With HISS, we obtain for hafnium substituting for indium near the interface of amorphous HfO2 on amorphous In2O3 (distance from interface 1 into the amorphous In2O3: 3.0 Å) (remark: one site in one model; a metastable level in HSE06; the glass itself may hold the carrier; includes a wider rearrangement of the stack; the same calculation in HSE06 missed its lab check) a defect level (+3/+2) above EV of a-In2O3 of 1.99 eV.